Simulation summary

crystal & space group & system & method & remark & calculated bandgap energy [eV] \\
\hline
Te2Se & R3m & at 1.5 GPa & LDA & doubtful: the gap is so narrow that the bands may be crossed or inverted & 0.14 \\
Au₂ZnSiTe₄ & I-4, No. 82 & - & MS0 & - & 0.00 \\
Mg₂AgInSe₄ & I-42m, No. 121 & +0.75% biaxial strain in the (100) plane & DD-r²SCANH & - & 2.64 \\
Ir₄Cu₃ & R3, No. 146 & - & rMS-RPBEl & - & 0.00 \\